Calculated properties

Crystal; Space group; Method; Result
C11H10N2O4; P-1; r2SCAN+rVV10; "average volume of carbon atoms by Bader partitioning 9.5 Å³; average volume of hydrogen atoms by Bader partitioning 5.0 Å³; average volume of oxygen atoms by Bader partitioning 17.7 Å³; average volume of nitrogen atoms by Bader partitioning 13.9 Å³"
Sr2AuAl intermetallic; Amm2; r2SCAN meta-GGA; "average volume of strontium atoms by Bader partitioning 23.7 Å³; average volume of gold atoms by Bader partitioning 47.0 Å³; average volume of aluminum atoms by Bader partitioning 32.6 Å³"
scandium tantalate; Pnc2; r2SCAN meta-GGA; "average volume of scandium atoms by Bader partitioning 8.5 Å³; average volume of tantalum atoms by Bader partitioning 9.1 Å³; average volume of oxygen atoms by Bader partitioning 13.1 Å³"
YSc3Cu2 intermetallic; Pmc21; r2SCAN meta-GGA; "average volume of yttrium atoms by Bader partitioning 19.1 Å³; average volume of scandium atoms by Bader partitioning 15.4 Å³; average volume of copper atoms by Bader partitioning 31.6 Å³"